DFT results

Calculations on a sheet of HfZr3S8 (R-3m) (3 layers) with rev-vdW-DF2 yield a cleavage energy of 0.32 J/m².
With vdW-DF3-opt2, we obtain for perovskite rubidium copper trifluoride(100) surface (I4/mcm, #140) (film thickness 11.8 Å) a density of states within about 0.2 eV of the Fermi level of 0.243 states/eV per atom.